Computed values

compound, space group, method, total magnetic moment per atom [Bohr magnetons per atom]
trigonal BeMoO4, P3_121, DFT (r2SCAN), 0.00
low clinoenstatite MgSiO3, -, DFT (r2SCAN), 0.00